First-principles data

With r2SCAN on HSE06 geometries, we obtain for the hydrogen–gold complex (H$_{\mathrm{i}}$–Au$_{\mathrm{Si}}$) in Si (charge 0, spin 1, about Cs symmetry, nucleus: Si with 4 Si at 2.35 to 2.36 Å, 3.77 Å from the atom with the most spin, mean of 2 alike) (remark: the ground state is unsure) a net spin on the atom (in its Voronoi cell) of 0.038 electrons.